Computed values

At the PBEsol level, a lanthanum dopant on a strontium site in Sr2VNbO6 (C2/m) (1 in 6) shows a substitution energy E_sub of -0.4 eV.
According to MACE-MPA-0 (machine-learned potential), a cobalt dopant on an iron site (site 2 of 2) in MnFe3Al4 (P4/mmm) (1 in 12) has a substitution energy E_sub of -0.5 eV.
According to LDA, a gallium dopant on a manganese site in L12 MnPt3 (1 in 8) has a substitution energy E_sub of -0.8 eV.
According to SevenNet-l3i5 (machine-learned potential), S substituting for C (6-fold site) in Al6C3N2 (R-3m) (1 in 12) has a substitution energy E_sub of 0.9 eV.
According to PBEsol, Nb substituting for Ta (site 1 of 2) in TiTa2WN4 (P3m1) (1 in 8) has a substitution energy E_sub of 0.0 eV.
At the PBEsol level, a tantalum dopant on a silver site in AgGaTe2 (I-42d) (1 in 8) shows a substitution energy E_sub of 2.9 eV.
At the rMS-RPBEl level, a tin dopant on a magnesium site (12-fold site) in MgB7 (C2/m) (1 in 8) (remark: doubtful: it includes the strain energy of another functional's geometry) shows a substitution energy E_sub of 5.3 eV.
According to HSE06, a lead dopant on an indium site (site 2 of 2) in In2GaP3 (R3) (1 in 16) has a substitution energy E_sub of 2.0 eV.
According to HSE06, Au substituting for Zn (site 1 of 4) in Cd2Zn4S3Se3 (Pm) (1 in 8) (remark: doubtful: it includes the strain energy of another functional's geometry) has a substitution energy E_sub of 2.9 eV.
According to LDA, a chlorine dopant on a tellurium site in chalcopyrite CuGaTe2 (I-42d) (1 in 16) (remark: doubtful: it includes the strain energy of another functional's geometry) has a substitution energy E_sub of 0.5 eV.
At the PET-OMat-S (machine-learned potential) level, a copper dopant on a titanium site in L12 TiRh3 (1 in 8) shows a substitution energy E_sub of 3.1 eV.
At the r²SCAN level, a lead dopant on an indium site (site 2 of 2) in Y2ScIn3Se6 (C2/m) (1 in 12) shows a substitution energy E_sub of 1.0 eV.
According to SCAN, I substituting for Cl (next to 5 Ag and 1 Na) in NaAg2Cl3 (I4/mmm) (1 in 15) (remark: doubtful: it includes the strain energy of another functional's geometry) has a substitution energy E_sub of 0.7 eV.
At the rVV10 level, Sb substituting for Se (site 1 of 6) in NbMo3Se6Te2 (P1) (1 in 12) (remark: doubtful: it relaxed to a cell whose proportions differ from the given one's by over 8%) shows a substitution energy E_sub of 1.6 eV.
According to PBEsol, a niobium dopant on a zirconium site in ordered Zr0.5Ti0.5PdCuIn (P-4m2) (1 in 4) has a substitution energy E_sub of 1.2 eV.
At the PBEsol level, Cl substituting for Se (3-fold site) in RbTlCdSe2 (C2/m) (1 in 12) shows a substitution energy E_sub of -0.1 eV.
According to HSE06, a bromine dopant on a selenium site (site 1 of 3) in ordered NbWS2.5Se1.5 (P1) (1 in 6) (remark: doubtful: it includes the strain energy of another functional's geometry) has a substitution energy E_sub of 1.0 eV.
At the PET-OMAD-S (machine-learned potential) level, a cesium dopant on a rubidium site in RbKCuAs (P21/m) (1 in 8) shows a substitution energy E_sub of 0.0 eV.
According to PET-OMat-S (machine-learned potential), an indium dopant on a bismuth site in Sc4BiTe3 (I4/mmm) (1 in 4) has a substitution energy E_sub of 0.4 eV.
At the PBEsol level, a sulfur dopant on a nitrogen site in Nb2CN (Cmc21) (1 in 8) shows a substitution energy E_sub of 0.9 eV.
At the HSE06 level, a tin dopant on an antimony site (site 4 of 4) in In5GaAs2Sb4 (Pm) (1 in 8) shows a substitution energy E_sub of 0.2 eV.
According to SevenNet-0 (machine-learned potential), a gold dopant on a palladium site (6-fold site) in LuPdAl (P31m) (1 in 9) (remark: doubtful: it relaxed to a cell whose proportions differ from the given one's by over 8%) has a substitution energy E_sub of 0.5 eV.
According to r²SCAN+D3(BJ), a bromine dopant on a selenium site (site 1 of 4) in TiZr2TaSe8 (C2/m) (1 in 16) has a substitution energy E_sub of -0.4 eV.
At the r²SCAN+rVV10 level, a tin dopant on a gallium site (next to 3 As and 1 P) in ordered Ga0.6Al0.4P0.4As0.6 (C2) (1 in 9) (remark: doubtful: it includes the strain energy of another functional's geometry) shows a substitution energy E_sub of 1.9 eV.